Simulation summary

Ba11(CN2)2N6 in Pnn2 (temperature: 900, bands: hse06, carriers: holes, doping: 19) was studied in perturbation theory (r²SCAN), where its high-frequency dielectric constant ε_∞ used in the AMSET calculation equals 6.2.